First-principles data

Compound & Space group & Functional & ΔE_Cl* (HSE06) [eV] \\
\hline
Ti2BiAs(10-10) surface & P6_3/mmc, No. 194 & the study of adsorption in HSE06 (starting from r2SCAN's structures) & -1.50 \\